Computed values

Task: estimate the PET-OMAD-S (machine-learned potential) result for In5Al2N3As4 (R3m, No. 160).
Answer: mean atomic volume 21 Å^3/atom

Q: What does RPA@r²SCAN give for Ti4CdC2As (P-6m2)?
A: The ΔE_f is -0.7 eV atom⁻¹.

Q: What does PBEsol give for Ta2AuAl (I4/mmm, No. 139)?
A: The C13 is 142.3 GPa, the C33 is 289.3 GPa, the C44 is 118.7 GPa and the Poisson's ratio from the Hill-averaged bulk and shear moduli is 0.372.

Task: estimate the r2SCAN result for HfZr4C4P (I4/mmm, No. 139).
Answer: lattice parameter a 3.427 Å, unit cell dimension c 23.98 Å, density 7.339 g/cm^3 and average nearest-neighbor distance 2.325 Å

Task: estimate the r2SCAN result for C5H5Cl3Ti (P21/m, No. 11) (under 1.5 GPa) (remark: doubtful: the cell may not be fully relaxed).
Answer: m_e* 4.12 mₑ

Q: What does PBEsol give for In4NP2As (Pm, No. 6)?
A: The frequency of the lowest Γ-point optical mode (negative values denote imaginary frequencies) is 41.27 cm-1.

Task: estimate the PBEsol result for MgCd3Se3Te (Pmm2, No. 25) (at the lattice parameters of MgPb3Se3Te) (remark: doubtful: a control may not isolate what it is meant to, or may not be quite as described).
Answer: spectral reflectance at 589 nm 38.71 %, refractive index at 589 nm 3.939, 589 nm extinction coefficient 1.146, refractive index at 193 nm 1.802 and 193 nm extinction coefficient 1.858

Task: estimate the PBEsol result for Pb4HfZr3S12 (Pm, No. 6).
Answer: hole eff. mass (directional harmonic avg.) 0.685 mₑ

Task: estimate the PBEsol result for CsK2Au3C6 (C2/m, No. 12).
Answer: ΔE_f 0.3 eV atom⁻¹

Q: What does r²SCAN+D3(BJ) give for C2H5N11O2 (P-1, No. 2) (under 3 GPa) (remark: doubtful)?
A: The m_e* is 6.99 mₑ.

Q: What does r2SCAN give for rutile ruthenium(IV) oxide (remark: doubtful: two programs disagree under PBEsol)?
A: The spectral reflectance at 589 nm is 60.72 %, the 589 nm extinction coefficient is 1.702 and the 193 nm extinction coefficient is 1.014.

Task: estimate the PET-OMAD-S (machine-learned potential) result for Na3VTe4 (I-43m, No. 217).
Answer: ΔE_f -0.5 eV atom⁻¹

Task: estimate the SevenNet-0 (machine-learned potential) result for Ni2AgCu2Al5 (C2/m, No. 12) ((010) in-plane biaxial strain of +2.4%).
Answer: mean atomic volume 15 Å^3/atom

Task: estimate the MS2 result for HfZrSbAs (P-3m1, No. 164).
Answer: density of electronic states g(E) within roughly 0.4 eV on either side of the Fermi level 0.289 states/eV per atom

Q: What does r2SCAN give for TaV2CrN4 (R3m, No. 160) (at the lattice parameters of TaNb2CrN4)?
A: The density of electronic states g(E) within roughly 0.2 eV on either side of the Fermi level is 0.519 states/eV per atom, the spin polarisation in the vicinity of the Fermi level is 55.36 % and the maximum local spin moment is 2.989 μ_B.

Task: estimate the PBEsol result for La3Cu4Al4 (I-43m) (on the lattice of La3Cu4Sn4).
Answer: average nearest-neighbor distance 2.707 Å and mean Al-site bond distance (CN = 4) 2.619 Å